Computed values

Ir thermal ALD (Ir(EtCp)(COD)/purge/HI/purge/H₂/purge) on Ir(111), doses: 10 Pa for 2 s then 100 Pa for 10 s then 100 Pa for 10 s, with 5 s purges, cod: 1,5-cyclooctadiene | a mean-field microkinetic model on RPBE//rev-vdW-DF2 (worse than guessing on published processes) (remark: this model missed its lab check; the model has no sink for the precursor's carbon, so any that stays limits growth; no growth of Ir; that may be false, as this functional puts deposition too far uphill) | net areal density of Ir atoms added per cycle at 100 °C: 0.00 atoms/nm² | net areal density of Ir atoms added per cycle at 200 °C: 0.00 atoms/nm² | net areal density of Ir atoms added per cycle at 300 °C: 0.00 atoms/nm² | net areal density of Ir atoms added per cycle at 400 °C: 0.00 atoms/nm²